crystal; space group; system; method; result
indium gallium zinc oxide; R3m, No. 160; +0.5% biaxial strain in the (10-10) plane; DFT-r2SCAN; "total energy per atom referenced to zero strain 0.409 meV per atom; ⟨σ_∥⟩ (tension positive) 1.219 GPa"
AuCu5; Pmmn, No. 59; +1.5% uniaxial strain along [001], other dimensions held; PET-OMat-S (machine-learned potential); "total energy per atom referenced to zero strain 1.684 meV per atom; stress along the uniaxial loading direction (positive for tension) 2.727 GPa"
distorted-rutile niobium(IV) oxide; I41/a, No. 88; -1% biaxial strain in the (001) plane; rev-vdW-DF2; "total energy per atom referenced to zero strain 2.434 meV per atom; ⟨σ_∥⟩ (tension positive) -3.373 GPa"
TiSn3SSe7; P3m1, No. 156; +0.75% biaxial strain in the (0001) plane; r2SCAN+D3(BJ); "total energy per atom referenced to zero strain 1.195 meV per atom; ⟨σ_∥⟩ (tension positive) 1.016 GPa"
SC16 gallium(III) arsenide; -; -1% uniaxial strain along [110]; DFT-PBEsol; "total energy per atom referenced to zero strain 0.653 meV per atom; stress along the uniaxial loading direction (positive for tension) -1.069 GPa"
lanthanum yttriate; R-3, No. 148; +1.5% biaxial strain in the (11-20) plane; PET-MAD-S 1.6 (machine-learned potential); "total energy per atom referenced to zero strain 3.757 meV per atom; ⟨σ_∥⟩ (tension positive) 2.460 GPa"
BaPbSn2O6; Amm2, No. 38; -1% biaxial strain in the (001) plane; PET-OMat-S (machine-learned potential); "total energy per atom referenced to zero strain 2.000 meV per atom; ⟨σ_∥⟩ (tension positive) -2.078 GPa"
Co3Pd4Ni; Pmm2, No. 25; +1% uniaxial strain along [010], other dimensions held; EAM (force field); "total energy per atom referenced to zero strain 0.986 meV per atom; stress along the uniaxial loading direction (positive for tension) 2.385 GPa"